r2SCAN+U gives BaLaFeTiO6 (F-43m) a mean Bader charge on barium atoms of 1.56 e, a mean Bader charge on lanthanum atoms of 2.19 e, a mean Bader charge on iron atoms of 1.93 e, a mean Bader charge on titanium atoms of 2.36 e and a mean Bader charge on oxygen atoms of -1.34 e.